Formula	Symmetry	Theory	Formation energy [eV per atom]	observed
germanium(IV) selenide (GeSe$_{2}$)	Fdd2	r2SCAN+rVV10	-0.29	GeSe2 (phase not stated): formation enthalpy -93.2 kJ/mol (single crystal, 298.15 K, mean of two discrepant calorimetric methods, uncertainty 12 kJ/mol, fluorine combustion)
InGd$_{2}$Ge$_{2}$	P4/mbm	r2SCAN	-0.78	-
Mg2Ir5GeB2	P4/mbm	r2SCAN	-0.55	-
calcium indium oxide (CaIn$_{2}$O$_{4}$)	Pnma	HSEsol	-2.13	-
Au$_{5}$Ba$_{8}$	C2/m	r2SCAN	-0.62	-
In$_{4}$ZnP$_{4}$S	R3m	HSE06+D3	-0.39	-
NiGeAs	Pmn2$_{1}$	r2SCAN	-0.19	-
TiAgLaO$_{4}$	P4/nmm	r2SCAN	-2.81	-
V$_{3}$CaO$_{8}$	P2$_{1}$/m	r2SCAN	-2.76	-
NaAgBi	P-6m2	r2SCAN	-0.22	-
GaInRh$_{2}$	P4/mmm	PBEsol	-0.57	-
Sn$_{3}$Zr$_{5}$O	P6$_{3}$/mcm	PBEsol	-1.14	-
RhIn$_{31}$Te$_{16}$S$_{32}$	Cm	r2SCANh	-0.65	-
Nb2Ru5Si3	Cmc21	r2SCAN	-0.59	-
La2O2Te	I4/mmm	r2SCAN	-3.31	-
In$_{3}$AsSe$_{6}$	P-1	r2SCAN+rVV10	-0.50	-